Simulation summary

compound, space group, system, method, result
RuFe2AlC, P4/mmm, spins up-up-down, PBEsol, nearest-neighbor distance averaged over all atoms 2.047 Å
Zn3Pb2S4Se, I-4m2, on the lattice of Zn3Hg2S4Se, r²SCAN, nearest-neighbor distance averaged over all atoms 2.415 Å; average nearest-neighbor distance at the 4-coordinate Pb site 2.751 Å
C₄H₁₀N₂S₄, P2₁/c, shear strain of +3% between the [010] and [001] directions, r²SCAN+D3(BJ), nearest-neighbor distance averaged over all atoms 1.218 Å; minimum first-shell distance around C 1.086 Å; maximum first-shell bond length around carbon 1.460 Å
Ti₂NbAl₅, I4/mmm, shear strain of +2.25% between the [100] and [001] directions, r²SCAN, nearest-neighbor distance averaged over all atoms 2.748 Å; minimum first-shell distance around Al 2.730 Å; maximum first-shell bond length around aluminum 2.910 Å
LiSrH3, Pm-3m, on the lattice of LiBaH3, PBEsol, nearest-neighbor distance averaged over all atoms 2.138 Å; average nearest-neighbor distance at the 12-coordinate Sr site 2.792 Å
Ti₇P₃, P6₃mc, constrained to the Sc₇P₃ lattice, r²SCAN, nearest-neighbor distance averaged over all atoms 2.662 Å; average first-shell bond length around the Ti site 2.693 Å
Pt₆AgAu, P4/mmm, "(001) in-plane biaxial strain of +3%, no out-of-plane cell relaxation", r²SCAN, nearest-neighbor distance averaged over all atoms 2.850 Å; minimum first-shell distance around Pt 2.847 Å; maximum first-shell bond length around platinum 2.903 Å
BaRhSO₆, P312, shear strain of +0.75% between the [0001] and [112̄0] directions, r²SCAN, nearest-neighbor distance averaged over all atoms 1.813 Å; minimum first-shell distance around Ba 2.637 Å; maximum first-shell bond length around barium 2.671 Å
NbMoRu₂Co₂, Cm, "(001) in-plane biaxial strain of -1.5%, no out-of-plane cell relaxation", r²SCAN, nearest-neighbor distance averaged over all atoms 2.544 Å; minimum first-shell distance around Nb 2.533 Å; maximum first-shell bond length around niobium 2.950 Å
MnP-type nickel monosilicide, Pnma, shear strain of +3.6% between the [001] and [100] directions, r²SCAN, nearest-neighbor distance averaged over all atoms 2.263 Å; minimum first-shell distance around Ni 2.235 Å; maximum first-shell bond length around nickel 2.702 Å
ZrCuF₆, Fm3̄m, constrained to the ZrAuF₆ lattice, r²SCAN, nearest-neighbor distance averaged over all atoms 2.087 Å; average nearest-neighbor distance at the 6-coordinate Cu site 2.187 Å
tungsten(VI) oxide (WO₃), R3̄c, constrained to the TeO₃ lattice, r²SCAN, nearest-neighbor distance averaged over all atoms 1.895 Å; average nearest-neighbor distance at the 6-coordinate W site 1.895 Å
lanthanum titanium trioxide (LaTiO₃), Imma, constrained to the LaGaO₃ lattice, PBEsol, nearest-neighbor distance averaged over all atoms 2.056 Å; average nearest-neighbor distance at the 6-coordinate Ti site 1.966 Å
Pd₅Li, Cmmm, constrained to the Pd₅Cu lattice, r²SCAN, nearest-neighbor distance averaged over all atoms 2.708 Å; average nearest-neighbor distance at the 12-coordinate Li site 2.718 Å
Ba₂CdSe₂F₂, P4̄m2, shear strain of +1.2% between the [100] and [001] directions, HSE06, nearest-neighbor distance averaged over all atoms 2.660 Å; minimum first-shell distance around Ba 2.631 Å; maximum first-shell bond length around barium 2.646 Å
Zr₆GaP₂, P6̄2m, "(0001) in-plane biaxial strain of +3%, no out-of-plane cell relaxation", r²SCAN, nearest-neighbor distance averaged over all atoms 2.817 Å; minimum first-shell distance around Ga 2.717 Å; maximum first-shell bond length around gallium 3.090 Å
In₆GaAlN₈, P3m1, "(0001) in-plane biaxial strain of +2.4%, no out-of-plane cell relaxation", r²SCAN, nearest-neighbor distance averaged over all atoms 2.037 Å; minimum first-shell distance around N 1.901 Å; maximum first-shell bond length around nitrogen 2.219 Å
LaRu₂Ga, Cmcm, constrained to the LaRu₂Si lattice, PBEsol, nearest-neighbor distance averaged over all atoms 2.554 Å; average nearest-neighbor distance at the 5-coordinate Ga site 2.451 Å
La₂CI₂, P3̄m1, constrained to the Y₂CI₂ lattice, r²SCAN+D3(BJ), nearest-neighbor distance averaged over all atoms 2.873 Å; average nearest-neighbor distance at the 3-coordinate La site 2.659 Å
Ca3Cd2Ge4, C2/m, on the lattice of Ca3In2Ge4, r²SCAN, nearest-neighbor distance averaged over all atoms 2.822 Å; average nearest-neighbor distance at the 4-coordinate Cd site 2.812 Å
C15 ScAl₂, Fd3̄m, constrained to the UAl₂ lattice, PBEsol, nearest-neighbor distance averaged over all atoms 2.847 Å; average nearest-neighbor distance at the 16-coordinate Sc site 3.192 Å
Sm₂CrMoO₈, I4̄m2, +4.5% axial strain along [001] at fixed cross-section, PBEsol, nearest-neighbor distance averaged over all atoms 1.851 Å; minimum first-shell distance around Cr 1.702 Å; maximum first-shell bond length around chromium 1.702 Å
Sc₂NiB₄, Ibam, constrained to the Sc₂NiC₄ lattice, r²SCAN, nearest-neighbor distance averaged over all atoms 1.801 Å; average first-shell bond length around the B site 1.532 Å
Bi2Sb2STe5, R3m, "+2% uniaxial strain along [11-20], other dimensions held", HSE06+D3, nearest-neighbor distance averaged over all atoms 2.979 Å; minimum first-shell distance around Bi 2.751 Å; maximum first-shell bond length around bismuth 3.219 Å
bismuth antimonate (BiSbO₄), I4₁/amd, constrained to the BiVO₄ lattice, r²SCAN, nearest-neighbor distance averaged over all atoms 1.924 Å; average nearest-neighbor distance at the 4-coordinate Sb site 1.851 Å
V₂FeCo₃, C2, "(001) in-plane biaxial strain of +4.5%, no out-of-plane cell relaxation", PBEsol, nearest-neighbor distance averaged over all atoms 2.472 Å; minimum first-shell distance around Co 2.450 Å; maximum first-shell bond length around cobalt 2.742 Å
ZnHg₂S₂Se, Cmc2₁, constrained to the CdHg₂S₂Se lattice, HSE06, nearest-neighbor distance averaged over all atoms 2.509 Å; average nearest-neighbor distance at the 4-coordinate Zn site 2.483 Å
CrRh2Pb, I4/mmm, "+2% biaxial strain in the (001) plane, other dimensions held", r²SCAN, nearest-neighbor distance averaged over all atoms 2.809 Å; minimum first-shell distance around Cr 2.809 Å; maximum first-shell bond length around chromium 3.005 Å
Ir₂AgZn₅, I4/mmm, constrained to the Ir₂CuZn₅ lattice, PBEsol, nearest-neighbor distance averaged over all atoms 2.644 Å; average nearest-neighbor distance at the 12-coordinate Ag site 2.649 Å
Co₃Ni₄, R3, shear strain of +1.5% between the [11̄00] and [0001] directions, PBEsol, nearest-neighbor distance averaged over all atoms 2.425 Å; minimum first-shell distance around Ni 2.421 Å; maximum first-shell bond length around nickel 2.470 Å
RbRh₃O₆, C2/m, constrained to the RbCo₃O₆ lattice, PBEsol, nearest-neighbor distance averaged over all atoms 2.035 Å; average nearest-neighbor distance at the 6-coordinate Rh site 1.985 Å
BaNi₂Zn₃, Cmcm, shear strain of +1.12% between the [001] and [010] directions, r²SCAN, nearest-neighbor distance averaged over all atoms 2.584 Å; minimum first-shell distance around Zn 2.447 Å; maximum first-shell bond length around zinc 2.810 Å